## LuInGaAlO$_6$ in Cm
PET-OMAD-S (machine-learned potential) results
mean atomic volume: 11.3 Å³ per atom

## K2Sb2Al2O7 in P-3m1
PBE+D3 results
calculated band gap: 3.46 eV

## CdSnO$_3$ (cadmium metastannate) in R32
SevenNet-0 (machine-learned potential) results
remark: without LO-TO splitting
highest optical phonon frequency at Γ: 586 cm⁻¹

## B2 YRh
LDA (VWN) results
remark: doubtful
density of states within about 0.2 eV of the Fermi energy: 0.361 states/eV per atom
mean Fermi velocity ⟨v$_F$⟩: 3.632 10⁵ m/s

## Zr$_2$CN in C2/m
LDA results
density of states within about 0.4 eV of the Fermi energy: 0.288 states/eV per atom

## ordered SnS$_{1.5}$Se$_{0.5}$ in Ima2, under biaxial strain of +1% in the (001) plane
PBE results
distance from tin to the furthest atom in its first coordination sphere: 2.733 Å
ε$_{zz}$ (z normal to the (001) plane): -0.477 %

## Cu$_2$NiAl in F$\bar{4}$3m
PBE results
second-order elastic constant C$_{44}$: 110.3 GPa
Poisson's ratio (Hill): 0.388

## NbWO4 in I-4m2, +1.6% biaxial strain in the (001) plane
r²SCAN results
ε$_{zz}$ (z normal to the (001) plane): -0.388 %